Task: estimate the r2SCAN on r2SCAN+rVV10 geometries result for 2H-MoSe2 (P63/mmc) with V on 12.5% of the Mo sites (2.0×10²¹ cm⁻³) (bulk layered crystal, periodic array of neutral dopants, at the undoped r2SCAN+rVV10 lattice, no spin-orbit coupling) (remark: not checked against measurements; the sampled k-points may miss some valleys).
Answer: depth of the Fermi level below the VBM (pristine host, same hole density, compensating jellium) 0.464 eV

Task: estimate the HSE06 result for an O vacancy in a stack of amorphous Al2O3 between W(110) electrodes with 6.2 more O per nm² (5.4 Å from the electrode's outer plane at interface 1, in the amorphous Al2O3, at a site bonded to 4 Al, 8.8×10¹³ per cm²) (remark: one site in one model; includes a wider rearrangement of the stack; a lone defect's would differ; not checked against measurements).
Answer: E_form (EF = electrode Fermi level, μ referenced to molecular O2) 4.40 eV, O scavenging energy, site to electrode interstitial (negative if favorable) 5.16 eV and relocation energy of oxygen from this site to the nearest interface (negative if favorable) 0.22 eV

Q: What does ωB97M-V//PBE0-D3(BJ) in PySCF give for the gas-phase reaction SiPh(OMe)3 → Si(OMe)3 + Ph (remark: not checked against measurements)?
A: The bond dissociation energy at 298 K (as an enthalpy) is 457.8 kJ/mol.

Task: estimate the r2SCAN+rVV10 result for a gain peak (mostly the Si-H stretch of SiH bonded to Ge and two Si) in the infrared difference spectrum (after less before, reacting groups only, field normal to the surface, 20 cm-1 line width) of the step H* + H* → H2(g) (at two bonded surface atoms (Ge-H and Ge-H)) on Si(110):H (slab model with a cell area of 1.3 nm²) (remark: not checked against measurements; this method's intensities are noisy on Si and Ge, and weak ones by twofold or more; the product may have lower forms).
Answer: increase in IIR per cell, reported as one line of the same peak amplitude 11 km/mol

Q: What does r2SCAN give for V_O + 2 H near the a-Al2O3/a-InGaZnO4 interface (depth in a-InGaZnO4 = 6.4 Å, relative to interface 1) (remark: one site in one model; the defect moves or rebonds away from this site; a lower structure may be missing; the passivant doesn't stay bonded at the defect; its depth differs with its charge; includes a wider rearrangement of the stack; not checked against measurements)?
A: The energy gained by binding 2 separate interstitial H atoms from 4.7 Å into a-InGaZnO4 (positive if bound), EF at the top of the a-InGaZnO4 valence band is -1.65 eV, the binding energy (positive if bound) relative to 2 separate atoms of interstitial H 4.7 Å into the amorphous InGaZnO4, Fermi level at mid-gap of amorphous InGaZnO4 is -1.65 eV and the E_bind (>0 if bound) with respect to 2 separate H_i at 4.7 Å inside a-InGaZnO4, EF at the a-InGaZnO4 conduction-band minimum is -1.65 eV.

Q: What does r2SCAN+rVV10 give for the reaction Mo(CO)6 → MoC6O6(NH2)* (in which the surface's Si-N bond parts, with what it took from the surface in brackets) at a full inhibitor layer of 1,2,4-triazole (bound by triazole + NH2* → C2H2N3* + NH3; 3.4 per nm²), less one molecule per cell, on amorphous Si3N4 with 4.3 NH2 and 4.3 NH per nm² (1.16 nm² cell) (remark: one patch of a glass that a learned potential made; the slab has a lower form)?
A: The Bader atomic charge of the Si atom taking part in the reaction, at the transition state is 3.17 e, the Bader atomic charge of the N atom taking part in the reaction, at the transition state is -1.67 e, the Bader atomic charge of the C atom taking part in the reaction, at the transition state is 0.90 e and the Bader atomic charge of the O atom taking part in the reaction, at the transition state is -1.30 e.

Q: What does HSE06 give for the self-trapped-hole peroxide state (q = +2) in low-density amorphous InGaZnO4 (ρ = 5.53 g/cm³) (remark: a learned potential made the glass; not checked against measurements, and a related check on crystals missed)?
A: The (+2/0) transition level standard deviation over sites at the upper edge of the valence band is 0.17 eV and the SD of ε(+2/0) − E_VBM over sites at the valence band top is 0.18 eV.

Task: estimate the harmonic transition-state theory on optB88-vdW//rev-vdW-DF2 result for SiH2CH2CHCH2(ads) → CH2CHCH2(ads) + SiH2(ads) on RhSi(011) with Si termination, MnP structure type, axes b < a < c (remark: the same calculation in rev-vdW-DF2 missed its lab check on barriers; no saddle, as the path falls straight to the products).
Answer: lg(k_fwd/s⁻¹) at 200 °C 10.3, lg(k_fwd/s⁻¹) at 300 °C 11.0, lg(k_fwd/s⁻¹) at 400 °C 11.5 and log10 kb (s⁻¹ per site, unit coverages) at 300 °C 9.5